According to PBEsol, rhombohedral InAlO3 (R3c, rhombohedral) ((0001)-plane biaxial strain: +1.5%) has a strain perpendicular to the (0001) plane of -1.075 %.